First-principles data

- Ga4SbBi3 [P-43m]: PET-MAD-S 1.6 (machine-learned potential) heat of formation -0.08 eV per atom
- Ca2Pd2Sn3Ge [Cm]: r2SCAN meta-GGA heat of formation -0.66 eV per atom
- NiPtSi2 [Pmc21]: r2SCAN meta-GGA heat of formation -0.58 eV per atom
- RuNi2Si2 [I4/mmm]: DFT-LDA (remark: doubtful: it includes the strain energy of another functional's geometry) heat of formation -0.31 eV per atom
- Pt5CuP [P4/mmm]: rSCAN (remark: doubtful: it includes the strain energy of another functional's geometry) heat of formation -0.27 eV per atom
- Rb2LiCrI6 [P-3m1]: SevenNet-l3i5 (machine-learned potential) heat of formation -1.13 eV per atom
- Sc4SiGe3 [P-1], P-1 ordering, 50% unlike pairs: DFT (PBEsol) heat of formation -0.90 eV per atom
- Nb2RuIrO8 [Imm2]: LAK (remark: doubtful: it includes the strain energy of another functional's geometry) heat of formation -2.07 eV per atom
- SrNiPdInSi [Pma2]: MACE-MPA-0 (machine-learned potential) heat of formation -0.57 eV per atom
- YCuGeS3 [P21/m]: MS2 (remark: doubtful: it includes the strain energy of another functional's geometry) heat of formation -1.04 eV per atom
- BaSrSnS4 [I4mm]: r2SCAN meta-GGA heat of formation -1.52 eV per atom
- Ni2AuCuN [P4/mmm]: DFT (PBEsol) heat of formation -0.07 eV per atom
- Nb9Fe2Co2Si [I4/mcm]: DFT (PBE) heat of formation -0.20 eV per atom
- HfSnSi4CGe5 [R3]: DFT (PBEsol) heat of formation 0.29 eV per atom
- CuAsTe [Pbcn]: r²SCAN+rVV10 heat of formation -0.04 eV per atom
- FeZn2InN [P4/mmm]: r2SCAN meta-GGA (remark: not the ground state; doubtful: the cell isn't fully relaxed) heat of formation 0.32 eV per atom